Computed values

Cu3 Ir3 V2 (space group P-4m2, no. 115) | PET-OMat-S (machine-learned potential) | compression modulus 217 GPa
Fe1 Mg1 O2 (space group R-3m, no. 166), (0001) plane strained biaxially by +1.6%, remaining dimensions unchanged | PBE | magnetic moment per atom 1.00 μB/atom
ScYO3 (space group R3c), on the lattice of ScBiO3 | HSEsol | computed energy band gap 5.66 eV [measured: ScYO3 (amorphous): band gap 6.0 eV (film)]
Ba3 O9 Ti2 Zr1 (space group Amm2, no. 38) | PBE+U | electron effective mass 0.76 m₀
Hf1 Sn1 Te8 Zr2 (space group Cm, no. 8) | LAK | density of states within about 0.4 eV of the Fermi energy 0.291 states/eV per atom
ordered CdS0.25Se0.25Te0.5 (space group P-42m, no. 111) | r2SCAN | computed energy band gap 0.92 eV
ordered Ta1.5Nb1.5Pb (space group R32, no. 155), +2.4% equibiaxial strain in (0001) | PBEsol | computed energy band gap 0.00 eV
BaSr2Ti3O9 (space group P4/mmm), +1.6% biaxial strain in the (001) plane, other dimensions held | HSE03 | computed Eg^dir 3.108 eV
Fe1 Pt1 (space group Pm-3m, no. 221) | PET-OMat-S (machine-learned potential) (remark: not the ground state) | second-order elastic constant C11 72.15 GPa | second-order elastic constant C12 236.0 GPa | second-order elastic constant C44 98.32 GPa
ordered Mg0.4Cd0.6O (space group Imm2, no. 44) | LDA | formation energy from the elements -1.72 eV/atom
As5 Ga1 Sr6 (space group P63/mcm, no. 193) | HSE06@PBE | computed Eg^dir 1.481 eV
ordered Ba0.5Sr0.5O (space group R-3m, no. 166), under +1.5% shear between [0001] and [11-20] | HSE06@PBE | computed Eg^dir 3.974 eV